Relaxed structures from a DFT study of Ga on Zn's site next to Li on Zn's site in ZnO (P63mc)

They can include metastable forms and reference structures, such as a clean host or a free molecule. Learned potentials proposed many of the starting structures, and made any amorphous part.

A periodic cell (GaLiO70Zn68), relaxed in HSE06:
140
Lattice="0 11.2562 -5.221 8.1234 -8.4421 -5.221 -8.1234 -8.4421 -5.221" pbc="T T T"
O -0.002 -9.373 -13.688
O 0.001 -3.759 -13.688
Zn -0.022 -7.512 -13.053
Zn 1.621 -4.672 -13.058
Zn -0.004 -1.873 -13.055
Zn 3.246 -1.877 -13.061
Zn -3.273 -1.844 -13.067
Zn -1.634 -4.683 -13.047
O 0.008 -13.146 -11.072
O -1.624 -10.318 -11.073
O 1.621 -10.314 -11.074
O -3.247 -7.509 -11.066
O 0.006 -7.498 -11.084
O 3.239 -7.496 -11.097
O -1.623 -4.69 -11.065
O 1.623 -4.701 -11.089
O -3.252 -1.863 -11.064
O 0.003 -1.883 -11.07
O 3.248 -1.88 -11.077
O -1.633 0.935 -11.066
O 1.628 0.937 -11.071
O 4.888 0.938 -11.074
O -4.961 0.989 -10.993
Zn -4.878 -0.928 -10.473
Ga -6.482 1.866 -10.465
Zn -3.257 1.873 -10.474
Zn -0.02 -15.003 -10.445
Zn -1.627 -12.192 -10.444
Zn 1.62 -12.186 -10.445
Zn -0.01 -9.38 -10.439
Zn -1.63 -6.57 -10.436
Zn 1.623 -6.567 -10.43
Zn 0.001 -3.755 -10.438
Zn 3.247 -3.755 -10.449
Zn -3.25 -3.743 -10.447
Zn -1.62 -0.94 -10.444
Zn 1.624 -0.938 -10.444
Zn 4.867 -0.94 -10.446
Zn -0.003 1.872 -10.446
Zn 3.25 1.875 -10.441
Zn 6.482 1.891 -10.441
O -6.51 1.88 -8.573
O -1.614 -12.2 -8.462
O 1.625 -12.196 -8.461
O 0.002 -9.381 -8.458
O 3.249 -9.377 -8.465
O -1.624 -6.561 -8.455
O 1.624 -6.565 -8.455
O 4.872 -6.566 -8.466
O 0.005 -3.751 -8.457
O 3.247 -3.754 -8.471
O -6.501 -3.747 -8.462
O -3.248 -3.747 -8.457
O 6.497 -3.749 -8.463
O -4.879 -0.936 -8.47
O -1.62 -0.938 -8.455
O 1.626 -0.937 -8.463
O 4.874 -0.936 -8.467
O -3.25 1.877 -8.47
O 0.002 1.874 -8.457
O 3.252 1.877 -8.457
O 6.499 1.879 -8.464
O -4.879 4.682 -8.469
O -1.626 4.689 -8.46
O 1.621 4.69 -8.451
O 4.879 4.693 -8.455
O -3.246 -9.38 -8.446
O -4.877 -6.558 -8.445
Li -4.872 -10.318 -7.872
Zn -3.254 -7.543 -7.85
Zn -4.856 0.929 -7.853
Zn -1.66 -10.312 -7.848
Zn 1.62 -10.317 -7.836
Zn 4.87 -10.321 -7.844
Zn -0.006 -7.508 -7.83
Zn 3.249 -7.503 -7.828
Zn -4.874 -4.685 -7.843
Zn -1.623 -4.69 -7.833
Zn 1.629 -4.686 -7.819
Zn 4.869 -4.687 -7.832
Zn -6.499 -1.875 -7.838
Zn -3.249 -1.871 -7.839
Zn 0.008 -1.874 -7.823
Zn 3.249 -1.878 -7.83
Zn 6.489 -1.875 -7.829
Zn -1.621 0.939 -7.836
Zn 1.627 0.935 -7.824
Zn 4.868 0.933 -7.823
Zn -3.244 3.749 -7.842
Zn 0.003 3.753 -7.834
Zn 3.25 3.759 -7.835
Zn -1.627 6.565 -7.843
Zn 1.656 6.592 -7.85
O 6.498 -7.505 -5.853
O 4.875 -4.687 -5.853
O 3.253 -1.878 -5.863
O -3.25 3.755 -5.856
O -1.621 6.58 -5.851
O -6.503 -7.606 -5.808
O -3.251 -7.502 -5.848
O 0.004 -7.506 -5.844
O 3.253 -7.506 -5.845
O -4.886 -4.7 -5.849
O -1.625 -4.687 -5.844
O 1.629 -4.688 -5.841
O -3.253 -1.873 -5.849
O 0.006 -1.876 -5.839
O -1.627 0.937 -5.844
O 1.628 0.934 -5.84
O -0.004 3.749 -5.844
O 3.253 3.752 -5.844
O 1.62 6.568 -5.847
O 0.084 9.435 -5.808
Zn -4.854 -6.562 -5.229
Zn -1.621 -6.567 -5.229
Zn 1.628 -6.561 -5.215
Zn 4.868 -6.552 -5.217
Zn -3.253 -3.752 -5.232
Zn 0.006 -3.752 -5.217
Zn 3.253 -3.733 -5.17
Zn 1.648 -0.951 -5.178
Zn 4.859 -0.951 -5.17
Zn -4.878 -0.932 -5.23
Zn -1.618 -0.942 -5.22
Zn -3.253 1.878 -5.231
Zn 0.005 1.87 -5.219
Zn 3.254 1.872 -5.218
Zn -1.626 4.693 -5.228
Zn 1.626 4.689 -5.232
Zn 0.004 7.485 -5.225
O -3.256 -3.756 -3.244
O -0.008 -3.75 -3.223
O 3.251 -3.752 -3.224
O -1.622 -0.946 -3.225
O 1.624 -0.937 -3.222
O 0.007 1.876 -3.223
Zn 0.038 -1.868 -2.657
Zn 1.638 0.902 -2.658
Zn -1.626 0.938 -2.625
Zn -0.001 3.756 -2.621

A periodic cell (GaLiO70Zn68), relaxed in DD-r2SCAN (23.1% exact exchange):
140
Lattice="0 11.1744 -5.1763 8.0644 -8.3808 -5.1763 -8.0644 -8.3808 -5.1763" pbc="T T T"
O -0.003 -9.304 -13.571
O 0.002 -3.734 -13.571
Zn 3.222 -1.866 -12.952
Zn -3.246 -1.831 -12.955
Zn -0.02 -7.456 -12.942
Zn -1.621 -4.651 -12.936
Zn 1.61 -4.643 -12.947
Zn -0.002 -1.863 -12.945
O 0.008 -13.049 -10.978
O -1.613 -10.243 -10.977
O 1.609 -10.237 -10.98
O -3.222 -7.457 -10.969
O 0.007 -7.444 -10.988
O 3.214 -7.441 -11.003
O -1.61 -4.658 -10.969
O 1.611 -4.67 -10.993
O -3.225 -1.852 -10.968
O 0.005 -1.872 -10.975
O 3.224 -1.868 -10.983
O -1.617 0.926 -10.969
O 1.618 0.929 -10.975
O 4.851 0.929 -10.979
O -4.924 0.981 -10.902
Zn -0.019 -14.893 -10.359
Zn -1.615 -12.103 -10.357
Zn 1.608 -12.095 -10.358
Zn -0.01 -9.311 -10.351
Zn -3.224 -3.717 -10.359
Zn 3.223 -3.729 -10.362
Zn -4.84 -0.923 -10.39
Zn -1.605 -0.935 -10.354
Zn 1.613 -0.932 -10.356
Zn 4.83 -0.935 -10.359
Ga -6.436 1.852 -10.381
Zn -3.231 1.857 -10.391
Zn -0.001 1.857 -10.356
Zn 3.227 1.86 -10.351
Zn 6.434 1.875 -10.355
Zn -1.618 -6.524 -10.346
Zn 1.612 -6.521 -10.339
Zn 0.002 -3.73 -10.348
O -6.463 1.865 -8.503
O -1.6 -12.113 -8.39
O 1.613 -12.108 -8.389
O -3.223 -9.314 -8.369
O 0.001 -9.314 -8.384
O 3.224 -9.309 -8.392
O -4.841 -6.509 -8.371
O -1.612 -6.514 -8.38
O 1.613 -6.518 -8.379
O 4.836 -6.519 -8.393
O -6.454 -3.719 -8.39
O -3.223 -3.719 -8.383
O 0.006 -3.724 -8.381
O 3.223 -3.728 -8.399
O 6.449 -3.721 -8.391
O -4.843 -0.929 -8.4
O -1.607 -0.932 -8.38
O 1.615 -0.93 -8.39
O 4.838 -0.929 -8.396
O -3.227 1.861 -8.401
O 0.004 1.86 -8.382
O 3.229 1.863 -8.382
O 6.453 1.864 -8.391
O -4.845 4.645 -8.398
O -1.614 4.653 -8.387
O 1.61 4.657 -8.376
O 4.845 4.659 -8.38
Li -4.836 -10.244 -7.798
Zn -1.646 -10.241 -7.78
Zn 1.608 -10.243 -7.77
Zn 4.833 -10.248 -7.779
Zn -3.231 -7.487 -7.782
Zn -0.006 -7.455 -7.762
Zn 3.226 -7.449 -7.76
Zn -1.611 -4.656 -7.766
Zn 1.619 -4.653 -7.75
Zn 4.833 -4.653 -7.766
Zn -4.838 -4.648 -7.777
Zn -6.452 -1.86 -7.775
Zn -3.225 -1.856 -7.775
Zn 0.009 -1.861 -7.754
Zn 3.226 -1.865 -7.766
Zn 6.442 -1.86 -7.763
Zn -4.823 0.923 -7.789
Zn -1.61 0.932 -7.77
Zn 1.617 0.927 -7.756
Zn 4.834 0.925 -7.756
Zn -3.221 3.72 -7.778
Zn 0.003 3.724 -7.767
Zn 3.228 3.732 -7.768
Zn -1.618 6.515 -7.778
Zn 1.642 6.544 -7.782
O -6.456 -7.549 -5.759
O 0.005 -7.452 -5.792
O 3.23 -7.452 -5.792
O 6.451 -7.451 -5.803
O -3.228 -7.447 -5.796
O -4.852 -4.665 -5.799
O -1.613 -4.653 -5.792
O 1.619 -4.653 -5.787
O 4.839 -4.652 -5.801
O -3.23 -1.858 -5.798
O 0.007 -1.862 -5.786
O 3.23 -1.865 -5.814
O -1.616 0.93 -5.793
O 1.617 0.925 -5.786
O -3.227 3.727 -5.808
O -0.004 3.721 -5.792
O 3.23 3.723 -5.793
O -1.611 6.532 -5.801
O 1.607 6.521 -5.795
O 0.081 9.365 -5.758
Zn -4.821 -6.514 -5.188
Zn -1.609 -6.52 -5.186
Zn 1.617 -6.513 -5.169
Zn 4.834 -6.505 -5.173
Zn -3.229 -3.724 -5.19
Zn 0.007 -3.725 -5.172
Zn -4.843 -0.924 -5.187
Zn -1.606 -0.936 -5.176
Zn -3.23 1.864 -5.187
Zn 0.005 1.855 -5.175
Zn 3.231 1.858 -5.174
Zn -1.615 4.659 -5.185
Zn 1.614 4.654 -5.189
Zn 0.002 7.432 -5.184
Zn 3.231 -3.704 -5.125
Zn 1.639 -0.946 -5.131
Zn 4.823 -0.946 -5.126
O -3.234 -3.73 -3.217
O -0.01 -3.725 -3.194
O 3.229 -3.724 -3.192
O -1.611 -0.94 -3.196
O 1.613 -0.931 -3.188
O 0.007 1.862 -3.194
Zn 0.035 -1.857 -2.633
Zn -1.615 0.93 -2.603
Zn 1.628 0.899 -2.634
Zn -0.002 3.73 -2.602
